Calculated properties

formula, space group, system, expt., method, remark, result
WPtNi2Al4, R3m, +1.5% uniaxial strain along [11-20], -, r2SCAN+rVV10, -, computed energy gap 0.00 eV
Pt3Te2, R32, +1.5% biaxial strain in the (11-20) plane, -, TPSS, -, DOS within ~0.2 eV of EF 0.318 states/eV per atom
AlAsO4, Cmcm, -, -, AK13, -, computed energy gap 4.26 eV
RbIBr2, R-3m, +2.4% uniaxial strain along [0001], -, DFT-HSE06, -, volume per atom 55.6 Å3/atom
Ti2Nb3Co5, P4/mmm, -, -, DFT-PBEsol, without LO-TO splitting, highest Γ-point phonon frequency 293 1/cm
PuB12, Fm-3m, -, -, DFT-HSE06, -, net magnetization 0.36 μ_B/atom
MnCr2SiSe6, R3, -1% biaxial strain in the (0001) plane, -, MACE-MPA-0 (machine-learned potential), -, strain energy per atom 1.580 meV/atom; mean in-plane stress σ∥ (positive = tensile) -1.258 GPa
Sc4Co3, R-3m, on the lattice of Sc4Ir3, -, SevenNet-0 (machine-learned potential), -, stiffness matrix element C44 34.24 GPa; Poisson's ratio νH in the Hill approximation 0.313; longitudinal sound velocity vl (polycrystalline) 4.381 km s⁻¹; transverse wave speed cT in a polycrystalline solid 2.288 km s⁻¹; Debye temperature derived from elastic moduli 284.4 K
SnCl2F, I4/mmm, at 6 GPa, -, DFT-HSE06, -, a-axis lattice constant 7.113 Å; c 8.366 Å; mass density 3.274 g/cm³; avg. NN distance rNN 2.207 Å; shortest Cl nearest-neighbour distance 2.376 Å; distance from Cl to its farthest first-shell neighbor 2.376 Å
P2Se3, P-3m1, -, -, rev-vdW-DF2, -, heat of formation 0.04 eV atom⁻¹
chalcopyrite ZnSiP2, I-42d, -1.6% biaxial strain in the (001) plane, "unstrained ZnSiP2 (I-42d): hole mass = 0.4 m_e (300 K, Hall effect)", DFT-r2SCAN, -, hole effective mass mh* harmonically averaged over directions 0.289 m_e; strain energy per atom 4.702 meV/atom; mean in-plane stress σ∥ (positive = tensile) -2.543 GPa
Ru3Ni, Pmm2, -0.75% biaxial strain in the (001) plane, -, LAK, -, computed energy gap 0.00 eV
Al3NiPt, P3m1, -, -, MS0, -, volume per atom 14.7 Å3/atom
Hg2Zn5S5Se2, R3m, -, -, DFT-PBEsol, -, computed Eg (direct) 0.617 eV
Y2CoPt3Si4, P-4m2, -, -, HSE12s, -, net magnetization 0.19 μ_B/atom
BAl6P6Sb, R3m, -, -, DFT-r2SCAN, -, "mass density 2.793 g/cm³; avg. NN distance rNN 2.312 Å; a-axis lattice constant 3.848 Å; c 66.80 Å; ⟨dNN⟩ (B site, 4-fold coordination) 2.218 Å"
Ge2Pb7C3, Cm, -, -, PET-MAD-S 1.6 (machine-learned potential), -, modulus of rigidity (Hill average) 11.10 GPa; polycrystalline Young's modulus (Hill) 30.25 GPa; Poisson's ratio νH in the Hill approximation 0.362; longitudinal sound velocity vl (polycrystalline) 2.382 km s⁻¹; transverse wave speed cT in a polycrystalline solid 1.106 km s⁻¹; Debye temperature derived from elastic moduli 127.0 K
In2Al5As6P, R3m, -, -, DFT-r2SCAN, -, heat of formation -0.55 eV atom⁻¹
TiSn2S3Se3, R3, "+2% uniaxial strain along [11-20], other dimensions held", -, HSE06+D3, -, avg. NN distance rNN 2.520 Å; shortest Se nearest-neighbour distance 2.639 Å; distance from Se to its farthest first-shell neighbor 2.693 Å
ScNbMnFe, P42/mmc, -, -, DFT-PBEsol, -, DOS within ~0.2 eV of EF 0.948 states/eV per atom; near-EF spin polarization -39.38 %; highest spin magnetic moment among all atomic sites 0.394 μB
C8H10N2, P21/c, -, -, rVV10, without LO-TO splitting, highest Γ-point phonon frequency 3016 1/cm
KLiZnTe2, I-4m2, -, -, DFT-r2SCAN, -, stiffness matrix element C33 41.08 GPa; stiffness matrix element C44 6.05 GPa; Poisson's ratio νH in the Hill approximation 0.296; longitudinal sound velocity vl (polycrystalline) 2.999 km s⁻¹; transverse wave speed cT in a polycrystalline solid 1.616 km s⁻¹; Debye temperature derived from elastic moduli 175.7 K
HfAu4, I4/m, -, -, DFT-PBEsol, -, stiffness matrix element C33 211.1 GPa; stiffness matrix element C44 76.22 GPa; Poisson's ratio νH in the Hill approximation 0.376; longitudinal sound velocity vl (polycrystalline) 3.607 km s⁻¹; transverse wave speed cT in a polycrystalline solid 1.608 km s⁻¹; Debye temperature derived from elastic moduli 208.5 K
Fr3Rb2AgSbP, R3m, on the lattice of Fr3K2AgSbP, -, DFT-PBEsol, -, average electron effective mass 0.15 m_e
MoN, Pnma, -, -, DFT (LDA), -, DOS within ~0.4 eV of EF 0.416 states/eV per atom
BaSb, P-6m2, -, -, DFT-r2SCAN, -, computed Eg (direct) 1.071 eV
Ca3SnF2, Cmcm, -, -, DFT-HSE06, -, distance from Sn to its farthest first-shell neighbor 3.493 Å
CaH2Se2, P-3m1, on the lattice of CaH2S2, -, r2SCAN+rVV10, -, stiffness matrix element C33 49.23 GPa; stiffness matrix element C44 22.03 GPa; Poisson's ratio νH in the Hill approximation 0.355
YScO3, Pnma, -3% uniaxial strain along [001], -, LAK, -, energy at which optical absorption first reaches 10 per micrometre 5.635 eV; 589 nm reflectivity 12.36 %; real part of the complex refractive index at 589 nm 2.084; extinction coefficient at 589 nm 0.000; real part of the complex refractive index at 193 nm 2.869; extinction coefficient at 193 nm 0.811
BaIr2In5, Immm, -, -, DFT (LDA), doubtful: it includes the strain energy of another functional's geometry, heat of formation -0.28 eV atom⁻¹
CrPb2, P6222, -, -, DFT-PBEsol, doubtful: it includes the strain energy of another functional's geometry, heat of formation 0.58 eV atom⁻¹
Ni2CuAl4, R-3m, -, -, MACE-MPA-0 (machine-learned potential), -, incompressibility 89 GPa